Within r2SCAN, the (010) face of CsAlAs2SeS4 [P1, no. 1] (remark: may be polar) is found to have a surface energy per unit area of 0.4 J/m^2.
Within r2SCAN, the (110) face of half-Heusler ScRhTe is found to have a surface energy per unit area of 1.1 J/m^2.
The (010) face of PbLa7GaAl7O24 [P1, no. 1] was studied in r2SCAN (remark: may be polar), where its surface energy per unit area equals 1.6 J/m^2.
Within r2SCAN, the (001) face of Pt2As [I4/mmm, no. 139] is found to have a surface energy per unit area of 0.4 J/m^2.
The (201) face of Ca7Cu8NiO16 [Pmm2, no. 25] was studied in r2SCAN (remark: may be polar), where its surface energy per unit area equals 1.2 J/m^2.
The (011) surface of Ba3SrC6 [P21] was studied in r2SCAN+rVV10, where its surface energy per unit area equals 0.6 J/m^2.
Within r2SCAN, the (101) face of CuAgAu2 [P4/mmm, no. 123] is found to have a surface energy per unit area of 1.1 J/m^2.
The (001) face of LiCa7Mg16F48 [C2, no. 5] was studied in r2SCAN, where its surface energy per unit area equals 0.7 J/m^2.
Within r2SCAN, the (101) face of LiCd2AlSiP4 [C2, no. 5] is found to have a surface energy per unit area of 0.9 J/m^2.
Within r2SCAN, the (1-21) face of MnPdAu [P1, no. 1] is found to have a surface energy per unit area of 1.2 J/m^2.
Within r2SCAN, the (100) face of Ti5Re3OsPd [P4/mmm, no. 123] is found to have a surface energy per unit area of 2.9 J/m^2.
The (100) face of Sn2SiSe4 [Pnma, no. 62] was studied in r2SCAN, where its surface energy per unit area equals 0.1 J/m^2.
Within r2SCAN, the (100) face of Na23Sb7S32 [C2, no. 5] is found to have a surface energy per unit area of 0.3 J/m^2.
Within r2SCAN+rVV10, the (0001) face of CuMg3AlTe5 [P3m1, no. 156] is found to have a surface energy per unit area of 0.0 J/m^2.
The (102) face of CsBiMo2O8 [Pccm, no. 49] was studied in r2SCAN, where its surface energy per unit area equals 0.2 J/m^2.
Within r2SCAN+U, the (11-2) face of La17GdCu6O36 [C2/m, no. 12] is found to have a surface energy per unit area of 1.1 J/m^2.